Simulation summary

Calculations on the (11-20) surface plane of TaVC2 (R-3m) (4.6 Å film) with BLYP yield an electronic density of states near the Fermi level (within about 0.2 eV) of 0.618 states/eV per atom.